Calculated properties

| compound | space group | case | experiment | method | remark | result |
|---|---|---|---|---|---|---|
| LuCaKH6 | P-6m2, no. 187 | - | - | SevenNet-0 (machine-learned potential) | - | volume 12 Å³ per atom |
| FeSe | - | sheet, -2% uniaxial strain along a shortest lattice vector | - | DFT (LDA) | doubtful | computed band gap 0.0 eV |
| VAlS4 | P-6m2, no. 187 | in the CrVS4 lattice | - | PBE+D3(BJ) | - | density of states within about 0.2 eV of the Fermi level 0.554 states/eV per atom; spin polarisation near the Fermi level -6.51 %; largest spin moment on one atom 0.529 μB |
| 4H hexagonal Ag | - | +1.5% [1-100] uniaxial strain, lateral dimensions fixed | - | SCC-DFTB (tight binding) | - | density of states within about 0.2 eV of the Fermi level 0.349 states/eV per atom; mean Fermi velocity 11.25 10⁵ m/s; energy relative to the unstrained cell 1.808 meV/atom; uniaxial stress, positive in tension 1.957 GPa |
| Ta2LiNaO6 | R3, no. 146 | ε_[1-100] = -3%, uniaxial | - | DFT-PBEsol | - | volume 11 Å³ per atom |
| ordered Pd2Ge0.5Sn0.5 | P-6m2, no. 187 | - | - | DFT-PBEsol | - | density 10.97 g/cm³; mean distance to the nearest neighbour 2.611 Å; lattice constant a 4.401 Å; lattice constant c 5.567 Å; mean distance from the Sn site to its 3 nearest neighbours 2.541 Å |
| PbSn3O4 | - | sheet, +2.4% uniaxial strain along a shortest lattice vector | - | DFT-PBEsol | - | lattice constant a 4.163 Å; lattice constant b 7.027 Å; mean distance to the nearest neighbour 2.190 Å; height between the outermost atoms 2.397 Å; shortest distance from Sn to its first shell of neighbours 2.143 Å; longest distance from Sn to its first shell of neighbours 2.296 Å |
| wurtzite AlN | P6_3mc, no. 186 | -2.4% biaxial strain parallel to (10-10), zero out-of-plane strain | unstrained AlN (hexagonal, P63mc): static permittivity = 8.9 (at 1 MHz) | DFT-PBE | - | static permittivity 8 |
| FePt3 | Pm-3m, no. 221 | in the Ni3Fe lattice | - | EAM (force field) | - | bulk modulus 648 GPa |
| PtTi3Si4 | P2_1/m, no. 11 | - | - | DFT-PBEsol | doubtful: it includes the strain energy of another functional's geometry | energy of formation -0.7 eV per atom |
| beta-Sn | I41/amd | - | - | DFT-PBE | - | lowest optical phonon at the zone centre (negative if imaginary) 42.78 cm⁻¹ |
| CrCTe | Pmn2_1, no. 31 | (010) biaxial strain, ε = -2% | - | MACE-MPA-0 (machine-learned potential) | doubtful: it relaxed to a cell whose proportions differ from the given one's by over 8% | volume 15 Å³ per atom |